formula	system	theory	remark	adsorption energy of the intact molecule, negative when bound [eV]
amorphous HfO2 with 6.7 OH per nm²	H2O adsorbed on a full inhibitor layer of butyltrihydroxysilane (bound by Si(nBu)(OH)3 + OH* → SiC4H11O3* + H2O; 4.2 per nm²), 1.19 nm² cell	optB88-vdW//r2SCAN+rVV10	r2SCAN+rVV10 missed its lab check on layers' densities and losses; one patch of a glass that a learned potential made; the reference surface relaxed to a lower form	-0.89